First-principles data

Compound	Symmetry	Theory	Result
C₈H₅KO₄	No. 29	r²SCAN+rVV10	conduction-band effective mass along a 2.5 m₀; electron effective mass along the c axis 7.8 m₀
K₂InCl₅·H₂O	No. 62	r²SCAN	electron m* (∥ b) 0.46 m₀; conduction-band effective mass along a 0.60 m₀; electron effective mass along the c axis 0.62 m₀
SrSe₄Br₆	No. 2	r²SCAN+rVV10	effective mass mn* for electrons 18° away from [11̄0] 0.59 m₀; electron m* at 22° relative to the a axis 1.6 m₀; conduction-band effective mass at 2° from the normal to the (001) plane 9.2 m₀
RbTl₂Al₃F₁₂	No. 166	r²SCAN	in-plane (ab) electron effective mass 1.0 m₀; electron effective mass along the c axis 18 m₀
Fr₂LiCoF₆	No. 12	r²SCAN+U	electron m* (∥ b) 39 m₀
Rb₂Pm₂PaS₆	No. 12	r²SCAN+rVV10	effective mass mn* for electrons 19° away from [101] 1.1 m₀; electron m* (∥ b) 1.3 m₀; effective mass mn* for electrons 12° away from [101̄] 1.6 m₀
Sr2NF	R-3m	r²SCAN	in-plane (ab) electron effective mass 0.37 m₀; electron effective mass along the c axis 0.46 m₀
Ba₃Te₂Se	No. 71	r²SCAN+rVV10	electron m* (∥ b) 0.36 m₀; conduction-band effective mass along a 0.42 m₀; electron effective mass along the c axis 0.44 m₀
La₄OS₄Cl₂	No. 36	r²SCAN	electron effective mass along the c axis 1.4 m₀; conduction-band effective mass along a 4.3 m₀; electron m* (∥ b) 6.0 m₀
Ba₂TiO₃F	No. 129	r²SCAN+U	in-plane (ab) electron effective mass 0.67 m₀
AgNi(SO₄)F	No. 2	r²SCAN+U	effective mass of electrons at an angle of 20° to the crystallographic b axis 12 m₀; effective mass mn* for electrons 16° away from [111] 28 m₀; effective mass mn* for electrons 8° away from [101̄] 48 m₀
LiCuZrSeS2	Cmcm	r²SCAN	conduction-band effective mass along a 0.28 m₀; electron m* (∥ b) 4.8 m₀; electron effective mass along the c axis 10 m₀
UAm3O7	Cmcm	r²SCAN+U	electron effective mass along the c axis 6.4 m₀; conduction-band effective mass along a 18 m₀; electron m* (∥ b) 22 m₀
MgCoGaO₄	No. 91	r²SCAN+U	in-plane (ab) electron effective mass 1.1 m₀; electron effective mass along the c axis 22 m₀
RbThBS4	P21/m	r²SCAN	electron m* (∥ b) 1.5 m₀; conduction-band effective mass along a 3.1 m₀; electron effective mass perpendicular to the ab plane 11 m₀
NdYCl3	C2/m	r²SCAN+rVV10	electron m* (∥ b) 1.0 m₀; conduction-band effective mass at 6° from the c axis 1.7 m₀; electron eff. mass (6° off the (100) normal) 11 m₀
C6H12PON3	R3m	r²SCAN+rVV10	in-plane (ab) electron effective mass 1.2 m₀; electron effective mass along the c axis 0.95 m₀
MgTiPt₂Sb₂	No. 122	r²SCAN	in-plane (ab) electron effective mass 0.77 m₀; electron effective mass along the c axis 6.9 m₀
Na2MgCdF6	P21/c	r²SCAN	conduction-band effective mass at 14° from the c axis 0.59 m₀; me* perpendicular to that axis 0.58 m₀
RbHg₂AlSe₄	No. 23	r²SCAN+rVV10	conduction-band effective mass along a 0.17 m₀; electron m* (∥ b) 0.28 m₀; electron effective mass along the c axis 0.40 m₀
Cu2AuF6	C2/c	r²SCAN	electron m* (∥ b) 2.6 m₀; electron m* at 7° relative to the a axis 3.4 m₀; conduction-band effective mass at 7° from the normal to the (001) plane 40 m₀
KNaSmTaO₅	No. 129	r²SCAN	in-plane (ab) electron effective mass 0.76 m₀; electron effective mass along the c axis 1.6 m₀
C5H5ClCuN2O3	C2/c	r²SCAN+rVV10	electron m* (∥ b) 19 m₀
MgCd₂ZnTe₄	No. 82	r²SCAN+rVV10	in-plane (ab) electron effective mass 0.14 m₀; electron effective mass along the c axis 0.14 m₀